Calculated properties

[r2SCAN+rVV10] bare alpha-Al₂O₃ (0001), surface O atom (bonded to 3 Al, and to B of the adsorbate; level with the adsorbate-free surface's top heavy atom) beside intact adsorbed BH3, areal coverage of 0.73 per square nanometer: smallest bond length d(O–Al) = 1.79 angstrom, distance from O to its farthest bonded Al neighbor = 2.02 angstrom, substrate–adsorbate bond distance d(O–B) = 1.56 angstrom